Simulation summary

Compound, Space group, Case, Theory, Remark, Result
argutite (GeO2), -, "As substitutional on Ge adjacent to interstitial H, charge +1, spin 1/2, about C1 symmetry, nucleus: O with 2 Ge at 1.87 to 1.90 Å and 1 As at 1.97 Å, 1.97 Å from the atom with the most spin", r2SCAN on HSE06 geometries, this charge is never the stable one, quadrupole coupling eQVzz/h of ¹⁷O 7.99 MHz; net spin on the atom (in its Voronoi cell) 0.080 electrons
In-Ga-O in the amorphous phase (In:Ga at. ratio 1:2), -, "O atom (bonded to 3 Ga at 1.84 to 1.96 Å), defect-free, quenched sample 8", r2SCAN with semicore states, such values missed their lab check; a learned potential made the glass, quadrupole coupling C_Q of ¹⁷O 6.02 MHz
AlH(CH3) adsorbed on Al-terminated RuAl(100) precovered with 3.1 (Cp) per nm², -, 1.61 nm² cell, r2SCAN+rVV10//rev-vdW-DF2, the same calculation in rev-vdW-DF2 missed its lab check on clean surfaces; the clean surface's cell may differ in width, change in adsorption energy from the clean surface (positive if weaker) -0.13 eV
"Si2H6 on CH3-covered C54 TiSi2(111) (Si-terminated, initially 10.3 CH3/nm²)", -, 1.36 nm² cell, r2SCAN+rVV10//rev-vdW-DF2, the same calculation in rev-vdW-DF2 missed its lab check on clean surfaces; the surface itself rearranges; the layer rearranges into a lower form than its reference; an adsorbed state may be short-lived; the layer has a lower arrangement that the search missed; may include a further rebuilding of the surface, adsorption energy (negative if bound) -0.31 eV
magnesium oxide (MgO), -, "Ga substitutional on Mg adjacent to interstitial H, charge -1, spin 1/2, about C3v symmetry, nucleus: O with 5 Mg at 2.01 to 2.11 Å and 1 Ga at 2.28 Å, 2.28 Å from the atom with the most spin, mean of 3 alike", DD-PBE0 on HSE06 geometries, this charge is never the stable one, isotropic ¹⁷O hyperfine coupling a -138 MHz; axial ¹⁷O hyperfine coupling b (A∥ = a + 2b) -13.9 MHz; quadrupole coupling eQVzz/h of ¹⁷O -0.44 MHz; net spin on the atom (in its Voronoi cell) 0.096 electrons
BiRh(O2CCF3)4 crystal, -, "molecular crystal, space group Pna21, 4 formula units per primitive cell", rev-vdW-DF2, -, mean Rh-O bond length 2.032 Å; mean Bi-O bond length 2.428 Å; mean bridged Bi-Rh distance 2.584 Å; shortest intermolecular F-C contact 2.85 Å; shortest intermolecular F-F contact 2.66 Å; shortest intermolecular F-O contact 2.77 Å
near-interface O vacancy in a-SiO2/β-Ga2O3(-201), -, "0.9 Å into the β-Ga2O3 from interface 2, total charge +1, reaction: H in the O vacancy → the vacancy + H on a nearby anion", r2SCAN meta-GGA, one path at one site in one model; the products have a lower arrangement; only H's modes are counted; not checked against measurements, zero-point correction to the forward barrier (with hydrogen) -0.062 eV; zero-point correction to the forward barrier (with deuterium) -0.044 eV; zero-point correction to the reverse barrier (with hydrogen) -0.180 eV; zero-point correction to the reverse barrier (with deuterium) -0.127 eV; zero-point correction to the reaction energy (with hydrogen) 0.118 eV; zero-point correction to the reaction energy (with deuterium) 0.084 eV
gaseous Hf(NH2)4, -, name: tetraamidohafnium, G0W0@ωB97X-D3(BJ)//ωB97X-D3(BJ), not checked against measurements, "binding energy of occupied level 1 (counted from the highest, with levels of like energy grouped) 9.1 eV; binding energy of occupied level 2 (counted from the highest, with levels of like energy grouped) 9.4 eV; binding energy of occupied level 3 (counted from the highest, with levels of like energy grouped) 9.8 eV; binding energy of occupied level 4 (counted from the highest, with levels of like energy grouped) 12.5 eV; binding energy of occupied level 5 (counted from the highest, with levels of like energy grouped) 13.3 eV; binding energy of occupied level 6 (counted from the highest, with levels of like energy grouped) 15.7 eV"
Ta-site Al at the (11-22) twin boundary in TaN (WC structure type), -, one solute atom per 0.84 nm², RPBE, not checked against measurements; the solute relaxes over 1 Å off that site, segregation energy from a substitutional site in bulk TaN (negative if bound) (most stable site) -1.58 eV
ruthenium silicide (RuSi), "Pm-3m, #221", "in biaxial tension in (110), equal strains in the plane, free along its normal", r2SCAN meta-GGA, "run without spin, though a magnetic state lies lower at the highest stress", strain normal to the plane (at 0.8% biaxial strain) -0.8 %; strain normal to the plane (at 2% biaxial strain) -1.8 %; strain normal to the plane (at 4% biaxial strain) -3.4 %
interstitial H at the (-111) twin boundary in monoclinic HfO2, -, "most stable interstitial site, charge +1, one solute atom per 1.32 nm²", r2SCAN meta-GGA, not checked against measurements; no finite-size charge correction; the two grains differ in potential, segregation energy from an interstitial site in bulk HfO2 (negative if bound) -0.87 eV
α-cristobalite SiO2(101) with 4.9 single silanols per nm², -, "band of the antisymmetric Hf-N stretch of N bonded to two C and Hf (mixed with the rock of CH3 bonded to N; symmetric N-C stretch of CH3 bonded to N; one mode per cell) at the reacting site after the step O-H* + HfCp(NMe2)3 → O-Hf(NMe2)3* + CpH, 1.6 nm² cell", DFT (PBEsol), "not checked against measurements; the product may have lower forms; rough, from few k-points", "infrared intensity (per cell, summed over both in-plane directions) 43 km/mol"
the reaction CF4* → CF3* + F* on W(110), -, -, harmonic transition-state theory on r2SCAN+rVV10//rev-vdW-DF2, the same calculation in rev-vdW-DF2 missed its lab check on barriers, "log10 of the forward rate constant in s⁻¹ (200 °C) -0.1; log10 of the forward rate constant in s⁻¹ (300 °C) 2.2; log10 of the forward rate constant in s⁻¹ (400 °C) 3.8; log10 of the backward rate constant in s⁻¹ (300 °C, per site at unit coverages) -13.7; log10 of the reaction probability per collision from the gas (300 °C) -10.8"
titanium silicide (Ti5Si3), "P63/mcm, #193", "helium trapped by the silicon vacancy, He next to 2 Ti", r2SCAN meta-GGA, -, vibrational energy ħω of He in the fixed host (lowest of three modes) 26 meV; vibrational energy ħω of He in the fixed host (middle of three modes) 65 meV; vibrational energy ħω of He in the fixed host (highest of three modes) 66 meV
bare (110) surface of NiAl, -, "ordered monolayer of the carboxylic acid C12H22O2 (R-COOH → RCOO* + ½ H2, R = undec-10-enyl), 3.46 molecules per nm², 2 per cell", optB88-vdW on rev-vdW-DF2 geometries, this kind of calculation missed its lab check; such changes were mostly too negative; noisy by about 0.05 eV, change in work function on coating -1.35 eV
single W atom adsorbed on the Cu(110) surface at a biaxial tensile strain of 3%, -, -, transition-state theory on r2SCAN+rVV10, "not checked against measurements; the adatom is metastable, as it's lower once it enters or rearranges the surface; functionals disagree on its spin; the prefactor is assumed, and may be tenfold off", rate per path of exchange with a surface atom (25 °C) 1.6e+10 s⁻¹; rate per path of exchange with a surface atom (100 °C) 4.3e+10 s⁻¹
gaseous BH(OH)2, -, name: dihydroxyborane, binary-encounter-Bethe (BEB) theory on G0W0 levels//ωB97X-D3(BJ), not checked against measurements, "electron-impact ionization rate coefficient (Maxwellian electrons, kT = 2 eV) 4.4e-17 m³/s; electron-impact ionization rate coefficient (Maxwellian electrons, kT = 3 eV) 5.5e-16 m³/s; electron-impact ionization rate coefficient (Maxwellian electrons, kT = 5 eV) 4.9e-15 m³/s; electron-impact ionization rate coefficient (Maxwellian electrons, kT = 10 eV) 3.2e-14 m³/s"
the reaction Si3H8* → SiH3SiHSiH3* + H* on Ni/Si-terminated NiSi(111) precovered with 2.6 PF3 per nm², -, 1.16 nm² cell, harmonic transition-state theory on optB88-vdW//rev-vdW-DF2, the same calculation in rev-vdW-DF2 missed its lab check on clean surfaces' barriers; an adsorbed state may be short-lived, log10 of the forward rate constant in s⁻¹ (200 °C) 9.1; log10 of the forward rate constant in s⁻¹ (300 °C) 9.7; log10 of the forward rate constant in s⁻¹ (400 °C) 10.2
the second intermediate in the aqueous cleavage of the Si-Si bond of SiH(SiH3)2-SiH3 (a cluster model of silicon) by HF2⁻, -, "2 further explicit waters, etchant at 1 mol/L, associative path; at this point: with the bond broken and a new group on the center", ωB97M-V/SMD//B3LYP-D4, -, Si-Si Wiberg bond order (bond to the leaving group) 0.05; intrinsic atomic orbital charge on the central Si 0.67 e; intrinsic atomic orbital charge on the leaving Si 0.01 e; Si-F Wiberg bond order (new bond) 0.54
otherwise H-terminated Si(110), -, "band of the Ge-H stretch of GeH bonded to Ge and two Si (one mode per cell) at the reacting site after the step BH3(g) → BH2* + H* (at two bonded surface atoms (bare Ge and bare Ge)), 1.3 nm² cell", r2SCAN+rVV10, the product may have lower forms, mean length of the stretching bonds 1.541 Å; Cartesian force constant between the bond's two atoms (along the bond) 14.8 eV/Å²
the reaction Ru(CO)4* + O* → Ru(CO)3* + CO2* on Ru(0001) precovered with 10.1 O per nm², -, 1.59 nm² cell, r2SCAN+rVV10//rev-vdW-DF2, "the same calculation in rev-vdW-DF2 missed its lab check on clean surfaces' barriers; a ligand is bound by another atom than usual; the barrier may be too high, as the path starts above the reactants' lowest state; the barrier may be too low, as DFT didn't follow the whole path; DFT didn't follow the whole path", activation barrier from the separately adsorbed reactants 2.29 eV
tetragonal SrTiO3, -, "vanadium substitutional on Ti, charge -1, spin 1, about C1 symmetry, nucleus: Ti with 6 O at 1.85 to 2.04 Å, 3.87 Å from the atom with the most spin", PBEsol on HSE06 geometries, hardly checked against measurements for such a metal; some of the distortion may be the host's own, isotropic ⁴⁷Ti hyperfine coupling a 2.11 MHz; axial ⁴⁷Ti hyperfine coupling b (A∥ = a + 2b) -0.30 MHz
amorphous In-Ga-Zn oxide (In:Ga:Zn = 2:3:1), -, "O atom (bonded to 2 In and 1 Zn; to 2 In, 1 Ga and 1 Zn without the defect; 2.78 Å from the defect) at interstitial H (charge -1; as a hydroxyl; nearest metals In at 2.6 Å, Ga at 2.6 Å, In at 2.7 Å, Ga at 2.8 Å and In at 2.8 Å)", r2SCAN meta-GGA, "such values missed their lab check; a learned potential made the glass; metals trap two of the electrons, and in HSE06 such forms are almost never as stable as charge +1; includes a lasting rearrangement of the glass", quadrupole coupling C_Q of ¹⁷O 4.50 MHz; field-gradient asymmetry η 0.66
reaction Mo((CH3)3CN)2(N(CH3)2)2* → Mo((CH3)3CN)2(N(CH3)2)* + N(CH3)2* on Si-terminated Mo3Si(110), -, -, harmonic transition-state theory on r2SCAN+rVV10//rev-vdW-DF2, "the same calculation in rev-vdW-DF2 missed its lab check on barriers; the barrier may be far too high, as the path may not begin at the reactant's lowest pose", log10 of the forward rate constant in s⁻¹ (200 °C) 2.2; log10 of the forward rate constant in s⁻¹ (300 °C) 4.1; log10 of the forward rate constant in s⁻¹ (400 °C) 5.5